DFT results

bare Mo(211) following bromine adsorption, 16.5 × 10¹⁴ cm⁻² Br added, reaction 1/2 Br2(g) → Br(surface), 0.97 nm² cell by rev-vdW-DF2//r2SCAN+rVV10 (remark: r2SCAN+rVV10 missed its lab check; a rebuilt layer, which a real surface needn't reach; r2SCAN+rVV10's magnetism here may be an artefact) → integral reaction energy at this coverage, averaged from zero coverage -1.50 eV, mean energy of reaction for raising the coverage from 12.4 per nm² to this value -0.35 eV
bare Ag(111) following sulfur adsorption, 10.4 × 10¹⁴ cm⁻² S added, reaction S(g) → S(surface), 0.86 nm² cell by RPBE//r2SCAN+rVV10 (remark: r2SCAN+rVV10 missed its lab check; a rebuilt layer, which a real surface needn't reach) → integral reaction energy at this coverage, averaged from zero coverage -3.03 eV
bare buckled-dimer Si(100), p(2×2) cell, following sulfur adsorption to 13.5 × 10¹⁴ cm⁻², reaction 1/2 S2(g) → S(surface), 1.18 nm² cell by rev-vdW-DF2//r2SCAN+rVV10 (remark: r2SCAN+rVV10 missed its lab check on metals; a rebuilt layer, which a real surface needn't reach) → integral reaction energy at this coverage, averaged from zero coverage -2.07 eV, mean energy of reaction for raising the coverage from 10.2 per nm² to this value -1.77 eV
reconstructed hydroxylated tetragonal SrTiO<sub>3</sub>(001), SrO-terminated, with OH bridging two Sr and lattice OH, after replacing 0.8 OH per nm² by F, reaction OH(surface) + 1/2 F2(g) → F(surface) + 1/2 O2(g) + 1/2 H2(g), 1.21 nm² cell by r2SCAN+rVV10 (remark: not checked against measurements) → integral reaction energy at this coverage, averaged from zero coverage -1.13 eV
bare buckled-dimer Ge(100), p(2×2) cell, following nitrogen adsorption to 6.3 × 10¹⁴ cm⁻², reaction 1/2 N2(g) → N(surface), 1.28 nm² cell by r2SCAN+rVV10 (remark: this method missed its lab check on metals; a rebuilt layer, which a real surface needn't reach) → mean energy of reaction for raising the coverage from 3.1 per nm² to this value 0.10 eV
initially bare 4H-SiC(11-20), after adsorbing 1.9 I per nm², reaction HI(g) → I(surface) + 1/2 H2(g), 1.07 nm² cell by HSE06//r2SCAN+rVV10 (remark: r2SCAN+rVV10 missed its lab check on metals) → integral reaction energy at this coverage, averaged from zero coverage -1.21 eV
initially adsorbate-free anatase TiO<sub>2</sub>(001) with 10.9 × 10¹⁴ O atoms/cm² replaced, 2 F for each O, reaction O(surface) + 2 HF(g) → 2 F(surface) + H2O(g), 1.28 nm² cell by RPA@PBEsol//r2SCAN+rVV10 (remark: not checked against measurements; a rebuilt layer, which a real surface needn't reach; the starting surface has a lower form) → integral reaction energy at this coverage, averaged from zero coverage -1.15 eV